First-principles data

Formula	System	Theory	Remark	Result
Sn-doped polar orthorhombic HfO2 (Pca2₁) with Sn on 6.25% of cation sites	(111) thin film, in-plane biaxial strain 0%, one Hf30Sn2O64 quasirandom supercell, homogeneous ferroelectric switching along the Pbcm path in which O²⁻ penetrates the cation planes	r2SCAN+rVV10	this method missed its lab check; real films switch at far lower fields	forward intrinsic coercive field (maximum-slope estimate from the switching path) 17.2 MV/cm; intrinsic coercive field from the maximum slope of the switching path, backward 17.5 MV/cm
reaction TiO(CH3CH(CH3)O)* → Ti(CH3CH(CH3)O)* + O* on N/Ti-terminated TiN(100)	-	rev-vdW-DF2	this method missed its lab check	forward activation barrier from the adsorbed reactant 2.77 eV
substrate-free film of 6 cation layers cut parallel to (0001) from a wurtzite-type GaN crystal (P63mc)	2×2 surface unit cell (35 Å²) with 2 each of NH2⁻ and H⁺ adsorbed on the positive and negative sides, respectively	r2SCAN+rVV10	not checked against measurements	polar displacement at the film center normalized to the bulk value (along the bulk polar direction) 86 %; absolute in-plane polar displacement of the cations with respect to the anions at mid-film 0.000 Å; out-of-plane cation displacement relative to the anions at the slab centre (towards the positive face) 0.550 Å
diamond(100)-(2×1), with one H on each dimer atom	etch step (*C)2(*CH)CH + H2O(g) → (*C)2(*CH)C(OH) + H2(g) (H2O replacing H), 1.01 nm² cell	HSE06-D3(BJ)//r2SCAN+rVV10	its k-points omit Γ, so the gap may be too wide	computed gap between the highest occupied and lowest unoccupied levels of the thin slab before reaction, including surface states 4.62 eV; energy of the highest occupied state of the initial slab, referenced to vacuum -5.11 eV; lowest unoccupied orbital energy of the initial slab on the absolute vacuum scale -0.49 eV; computed E_gap (thin slab, incl. surface states, TS) 0.97 eV; computed band gap E_g of the thin slab after reaction (surface states included, any gas-phase product removed) 4.61 eV; highest occupied energy level of the slab relative to vacuum after the reaction step and removal of any gaseous product -5.19 eV